DFT results

[r²SCAN] cubic Ba2GaNbO6 in Fm-3m, cubic: net spin moment = 0.00 μ_B/atom
[r²SCAN] triclinic Na4Al3Ti3O12Cl in P1, triclinic: net spin moment = 0.00 μ_B/atom
[r2SCAN+U] Co4O3(AsO4)2 in P-1: net spin moment = 0.00 μ_B/atom
[GGA-PBE] BaCaSi in P4/nmm: net spin moment = 0.00 μ_B/atom
[r²SCAN] tetragonal TlCuF4 in I4/mcm, tetragonal: net spin moment = 0.00 μ_B/atom
[GGA-PBE] orthorhombic ReIr in Pmma, orthorhombic: net spin moment = 0.00 μ_B/atom
[GGA-PBE] HfB in Cmcm: net spin moment = 0.00 μ_B/atom
[r²SCAN] Na3AsF6 in Aem2: net spin moment = 0.00 μ_B/atom
[r²SCAN] Fe7Pd5 in P4/mmm: net spin moment = 1.87 μ_B/atom
[GGA-PBE] tetragonal chromium selenide bromide (CrSeBr) in I41md, tetragonal: net spin moment = 1.00 μ_B/atom
[r²SCAN] tetragonal Cs2CuO2 in P42/mbc, tetragonal: net spin moment = 0.00 μ_B/atom
[GGA-PBE] hexagonal SrAgSb in P63/mmc, hexagonal: net spin moment = 0.00 μ_B/atom
[r2SCAN+U] KLa2FeO4 in P-3m1: net spin moment = 0.00 μ_B/atom
[r2SCAN+rVV10] monoclinic RbTl4Cl5 in C2/m, monoclinic: net spin moment = 0.00 μ_B/atom
[r2SCAN+D3] monoclinic KHg5Cl11 in C2/m, monoclinic: net spin moment = 0.00 μ_B/atom
[r²SCAN] tetragonal SrZn2 in P42/mmc, tetragonal: net spin moment = 0.00 μ_B/atom
[r2SCAN+U+rVV10] RbMn(OH)4 in P-1: net spin moment = 0.00 μ_B/atom
[r²SCAN] cubic NbNi2Zn in Fm-3m, cubic: net spin moment = 0.00 μ_B/atom
[GGA-PBE] tetragonal strontium disilicide: net spin moment = 0.00 μ_B/atom
[r²SCAN] LiCuBe in P4/nmm: net spin moment = 0.00 μ_B/atom
[r²SCAN] tetragonal LaRh2Ge2 in P4/nmm, tetragonal: net spin moment = 0.00 μ_B/atom
[r2SCAN+rVV10] CdXe2Br2 in P-3m1: net spin moment = 0.00 μ_B/atom
[r²SCAN] monoclinic Na2CdH4 in P21/m, monoclinic: net spin moment = 0.00 μ_B/atom
[r²SCAN] tetragonal LiPtGe in P4/nmm, tetragonal: net spin moment = 0.00 μ_B/atom